Calculated properties

We ran GGA-PBEsol on the B–vacancy pair moving on the Sc sublattice in bixbyite scandium oxide (path: the lowest for long-range travel, charge -3) (remark: a rival form or path lies close; not checked against measurements) and found that its lowest eigenvalue of the saddle-point elastic dipole tensor relative to the orientation-averaged ground state (positive for lattice expansion) is -9.2 eV, its intermediate principal value of the saddle-point elastic dipole tensor relative to the orientation-averaged ground state (positive = expansive) is -3.7 eV and its largest eigenvalue of ΔPij = Pij(saddle) − ⟨Pij(ground state)⟩ averaged over orientations (positive for lattice expansion) is 9.8 eV.

We ran transition-state theory on r²SCAN+rVV10 on the reaction Ru(chd)(CO)3 → RuC8H7O2* + H* + CO* (in which further bonds part too; Ru(chd)(CO)3 = tricarbonyl(1,3-cyclohexadiene)ruthenium) on pristine Cu(111) (A = 0.88 nm², P = 10 Pa) (remark: this method missed its lab check on sticking probabilities; a lower, reacted state exists; other bonds change too; with estimated vibrations) and found that its log10(k_−1/s⁻¹) for the reverse step at 250 °C is -1.5.

When the Br–Cs pair (neutral atoms, isolated) (vs. Ecm, classical scattering on the repulsive part of V(r), lowest state found) is calculated with scalar-relativistic MP2 (remark: not checked against measurements), the momentum transfer cross-section σmt at a collision energy of 100 eV is 5.72 Å² and the momentum transfer cross-section σmt at a collision energy of 300 eV is 3.44 Å².

When gaseous SnF4(NH3) (name: amminetetrafluorotin) is calculated with ωB97M-V//ωB97X-D3(BJ) (remark: not checked against measurements), the IE_v is 13.29 eV, the adiabatic ionization energy (cation is a weakly bound complex of fragments) is 10.74 eV, the vertical first electron affinity is 0.38 eV, the adiabatic electron affinity is 1.48 eV and the vertical detachment energy (VDE) of the anion is 2.99 eV.

We ran r²SCAN+rVV10 on a Hf atom (in C9H24HfN3O3; bonded to 3 N, and to 2 O of the surface) of the adsorbed product of the step O-Hf(NEtMe)3* + O3 → O-Hf(NEtMe)2(NMeCHMe-OOOH)* (earlier: Hf(NEtMe)4 binds at O-H and loses NEtMe as HNEtMe) on hydroxylated (-111) surface of monoclinic HfO2 with 2.3 terminal and 2.3 bridging OH groups per nm² (coverage 0.76 × 10¹⁴ cm⁻²) (remark: the product may have lower forms) and found that its shortest Hf-N bond distance is 2.07 Å, its distance from Hf to its farthest bonded N neighbor is 2.20 Å, its min. Hf-O bond length (to surface) is 1.90 Å, its d_max(Hf–O_surf) is 2.17 Å and its vertical position with respect to the top non-H surface atom prior to adsorption is 0.8 Å.

When gaseous SiHF3 (name: trifluorosilane) is calculated with CCSD(T)//ωB97X-D3(BJ) (remark: the ion is at best metastable), the adiabatic electron affinity is -0.86 eV.

When the gas-phase dissociative electron attachment e⁻ + HfF4(NHMe2) → HfF3(NHMe2)⁻ + F is calculated with ωB97M-V//ωB97X-D3(BJ) (remark: not checked against measurements), the 0 K thermochemical threshold energy is 6.54 eV.

When a surface Co atom (bonded to 7 Si, and to Al of the adsorbate; 0.6 Å below the adsorbate-free surface's top heavy atom) beside intact adsorbed AlCl3 on CoSi2(111) (bare, Si-Co-Si termination) (coverage 0.91 × 10¹⁴ cm⁻²) is calculated with r²SCAN on r²SCAN+rVV10 geometries, the Bader charge on Co in the ground state is -1.60 e and the Bader atomic charge q(Co) in the core-hole final state, hole charge counted is -1.26 e.

When one N atom replacing one O atom in amorphous In-Ga oxide (In:Ga atomic ratio 2:1) (at an O site with original Ga–O bonds of 1.92 and 1.93 Å and In–O bonds of 2.12 and 2.17 Å, EF at the CBM, referenced to ½N2 and ½O2) is calculated with HISS (remark: a learned potential made the glass; not checked against measurements, and a related check on crystals missed; a single hole may be bound too weakly; one site in one model), the formation energy at charge 0 is 5.31 eV.

We ran r²SCAN+rVV10//PBE0-D3(BJ) on the gas-phase reaction RuCl4 → RuCl3 + Cl (remark: not checked against measurements; a ground state's spin is unsure) and found that its reaction enthalpy at 298 K is 256.5 kJ mol⁻¹.

We ran binary-encounter-Bethe (BEB) theory on Hartree-Fock orbitals with an ωB97M-V threshold on gaseous SnHMe2 (name: hydridodimethyltin) (remark: not checked against measurements) and found that its maximum total electron ionization cross section σ_max is 10.8 Å² and its electron energy at the ionization cross section maximum is 62 eV.

When H migration by the interstitial mechanism in Os (P63/mmc) (at the highest saddle for diffusion along [001], H next to 3 Os) is calculated with r²SCAN, the H Bader charge is -0.21 e and the H Bader volume is 2.3 Å^3.